DFT results

Crystal	Space group	Case	Method	Remark	Result
surface reaction Mo(OH)(ads) + H(ads) → Mo(ads) + H₂O(ads) on Mo(110)	-	-	r2SCAN+rVV10//rev-vdW-DF2	the same calculation in rev-vdW-DF2 missed its lab check; the saddle is only one stage's, and another may be higher; DFT didn't follow the whole path	activation barrier from the separately adsorbed reactants 1.52 eV
zinc-blende GeSi	F4̄3m	chromium substituting for silicon (Cr_{Si}), ordered model, neutral, 2 unpaired electrons, 1e20 defects/cm³	r2SCAN + T-matrix and Boltzmann transport	this method missed its lab check; leaves out scattering by the defect's spin or reorientation; the real, disordered material conducts heat much less well	reduction of the lattice thermal conductivity at 300 K 61 %; added thermal resistivity at 300 K 12 m K/kW
beta-Si3N4	P63/m	Al on Si's site next to Si on N's site, charge +2, on the N site with 3 Si at 1.73 Å, atom: Si with 2 N at 1.92 to 1.98 Å and 2 Si at 2.25 to 2.33 Å, part of the defect	HSE06 ΔSCF on r2SCAN geometries	such values missed their lab check; the frozen core may make Si's shifts 10 to 20% too large	core-level Si 2p binding-energy shift (relative to the perfect crystal) 0.38 eV
bond scission of adsorbed CH₃CH that gives CH₂CH* and H* on ruthenium (101̄1)	-	-	harmonic transition-state theory on r2SCAN+rVV10//rev-vdW-DF2	the same calculation in rev-vdW-DF2 missed its lab check on barriers	log10 of the forward rate constant in s⁻¹ (200 °C) 10.0; log10 of the forward rate constant in s⁻¹ (300 °C) 10.4; log10 of the forward rate constant in s⁻¹ (400 °C) 10.8; log10 of the backward rate constant in s⁻¹ (300 °C, per site at unit coverages) 7.0